Simulation summary

1. 4H-SiC(000-1) with all other sites capped by H, reaction C2H2(g) → C2H2* (addition to dangling bonds; one C atom bonds to the bare site) at a bare C atom, H on an adjacent C, 0.98 nm² surface cell: r2SCAN+rVV10 transition-state interatomic distance of the C–C bond made in the reaction 2.35 Å, lower bound on the magnitude of the imaginary frequency at the transition state 316 cm^-1